Calculated properties

Formula	Case	Functional	Remark	Ionization energy [eV]
ordered InTe0.25Se0.25S0.5	2D sheet, +2% uniaxial strain in its plane, at right angles to a shortest lattice vector, other dimensions held	PBE	doubtful	5.94
BiSbTe3	2D sheet	PBEsol	-	5.10
HfSSe	2D sheet	rSCAN	doubtful	6.09
ordered In0.5Ga0.5Te	2D sheet	PBEsol	doubtful	5.38
SnBiSbS4	2D sheet	PBE	doubtful	5.87
ordered BiInSe0.5Te2.5	2D sheet	PBE	doubtful	5.12
ScSbSe3	sheet	PBEsol+SOC	doubtful	5.00
Cr2F3Cl3	2D sheet	r2SCAN	doubtful	7.07
MgSnS2	sheet, +4% uniaxial strain along a shortest lattice vector	r2SCAN	doubtful	6.33
Sc2SeTe2	2D sheet	HSE06	doubtful	5.72
PbPS3	sheet	PBE	-	6.11
ordered Ge0.5Sn0.5Se2	2D sheet	PBE+D3(BJ)	-	5.94
HfSeO	sheet, +1% biaxial strain in its plane	rVV10	doubtful	3.99
GeSb2Se4	2D sheet	rev-vdW-DF2	doubtful	5.05
Sb2SeTe2	2D sheet, -1% uniaxial strain along a shortest lattice vector	PBEsol	doubtful	5.42
SnSb2Se2Te2	2D sheet	LDA	doubtful	4.79
GeSSe	2D sheet, on the lattice of SnSSe	LDA	-	6.46
ZrS2	sheet, +0.75% uniaxial strain along a shortest lattice vector	SCAN	-	6.82
SnS2	sheet	rev-vdW-DF2	-	6.70
Cd2AsBr	2D sheet	HSE06	doubtful	4.95
KSbSeTe	2D sheet	PBEsol	-	5.11
molybdenum(IV) telluride (MoTe2)	2D sheet, +4.8% uniaxial strain along a shortest lattice vector	LDA	-	5.20
ordered In0.5Ga0.5Se	2D sheet, +1.6% uniaxial strain in its plane, at right angles to a shortest lattice vector, other dimensions held	HSE06+D3(BJ)	doubtful: the step to a band edge, which was taken from another method's bands, may not hold here	6.30
V2MoO8	2D sheet	PBE	doubtful	8.41
CdSn3O4	2D sheet	WC	doubtful	4.90
WMoTe4	sheet, +2% biaxial strain in its plane	r2SCAN	-	5.06
WMoSe4	sheet, +3% biaxial strain in its plane	WC	-	5.40
tungsten(IV) selenide (WSe2)	2D sheet	r2SCAN	-	5.34
Zr3Cl4F2	2D sheet	AM05	-	3.98
MnBi2S4	2D sheet	HSE06	-	6.24
MoSeTe	2D sheet, +3% biaxial strain in its plane	HSE06@PBE	doubtful	5.65
WMoS4	sheet, +0.75% biaxial strain in its plane	PBEsol	-	5.88